* amorphous In-Ga-Zn oxide (In:Ga:Zn = 2:3:1), Zn atom (bonded to 4 O; 3.35 Å from the defect) at an O vacancy holding two H (charge +2; as one H on metal and a hydroxyl; the missing O was bonded to 1 In and 2 Ga; nearest metals Ga at 2.0 Å, In at 2.0 Å, Ga at 2.5 Å, Zn at 3.5 Å and Ga at 3.5 Å): r2SCAN (remark: such values missed their lab check; a learned potential made the glass) nuclear quadrupole coupling constant C_Q of ⁶⁷Zn -21.0 MHz, quadrupolar asymmetry parameter ηQ 0.61
* the gas-phase dissociation ReF4⁻ → ReF3⁻ + F: ωB97M-V//ωB97X-D3(BJ) (remark: not checked against measurements; a ground state's spin is unsure) 0 K dissociation energy 5.81 eV
* a shorted capacitor of wurtzite Ga0.67Sc0.33N (0001) between Ti-ended TiN(111) electrodes, 8 cation planes thick, ordered alloy with zigzag chains of the rarer cation, rock-salt TiN strained to fit the film, single domain, planes counted from the interface that the polarization points away from: r²SCAN+rVV10 (remark: not checked against measurements; an interface reacted) mean QTAIM charge of the cations in cation plane 1 1.04 e, mean QTAIM charge of the cations in cation plane 2 1.66 e, mean QTAIM charge of the cations in cation plane 3 1.70 e, mean QTAIM charge of the cations in cation plane 4 1.70 e, mean QTAIM charge of the cations in cation plane 5 1.70 e, mean QTAIM charge of the cations in cation plane 6 1.68 e
* near-interfacial V_O in an amorphous HfO2/Al2O3 bilayer, both layers amorphous, 5.5 Å into the amorphous HfO2 from interface 1, total charge +2, reaction: H in the O vacancy + H on a nearby anion → the vacancy + H2: r2SCAN (remark: one path at one site in one model; not checked against measurements) activation energy for the reverse reaction, Ea,r 0.23 eV
* electron-attachment-induced cleavage of vapor-phase AlF2Cl into neutral AlFCl and the atomic fluorine anion: CCSD(T)//ωB97X-D3(BJ) (remark: not checked against measurements) 0 K thermochemical limit for the reaction 3.34 eV
* AlN(0001) surface terminated by NH2 on three quarters of the top Al and by NH3 on the remaining quarter, slab cell with a surface area of 1.00 nm²: r²SCAN+rVV10 (remark: one edge is a state of the slab's back; the polar slab has an unscreened field) HOMO level of the slab relative to vacuum -5.23 eV, vacuum-referenced conduction band minimum (CBM) of the slab -2.35 eV
* elementary step SiH3I* → SiH3* + I* at the Si/Ti-terminated (0001) surface of Ti5Si3: harmonic transition-state theory on optB88-vdW//rev-vdW-DF2 (remark: the same calculation in rev-vdW-DF2 missed its lab check on barriers; the program warned about an electronic state; an adsorbate has partly split; it probably has a faster way to split) log10 kf(200 °C) in s⁻¹ 7.7, log10 kf(300 °C) in s⁻¹ 8.5, log10 kf(400 °C) in s⁻¹ 9.0
* amorphous In-Zn-O with In:Zn = 5:1, In atom (neighbours O at 2.10, 2.12, 2.22, 2.23, 2.31 and 2.46 Å; nearest metal Zn at 3.14 Å; 4.61 Å from the defect) at interstitial H (charge 0; as H on metal; nearest metals Zn at 1.9 Å, Zn at 2.8 Å, Zn at 3.0 Å, In at 3.0 Å and In at 3.1 Å): HSE06 on r²SCAN geometries (remark: a learned potential made the glass; this form is never the stable one in HSE06) local s spin magnetization inside the PAW sphere 0.001 electrons, p-orbital spin population in the atom's PAW sphere 0.003 electrons, d-projected spin population within the atomic PAW sphere 0.002 electrons